{"compound": "Mn-for-Mo substitution at the coincidence interface of Ti(0001) on tetragonal MoSi2(110)", "system": "lowest-energy site, 1 solute atom per 0.71 nm², 4:9 coincidence of surface unit cells, 0.1° in-plane rotation, Ti strained by 2.8% and 2.5%", "method": "DFT (r2SCAN)", "remark": "an idealized interface, with no sites tried inside the Ti", "minimum Mn-Si distance from the solute [angstrom]": 2.46, "minimum Mn-Ti distance from the solute [angstrom]": 2.97, "minimum Mn-Mo distance from the solute [angstrom]": 3.05, "Hirshfeld spin moment of the Mn solute [μB]": 0.00, "Voronoi atomic volume of segregated Mn [Å³]": 13.3}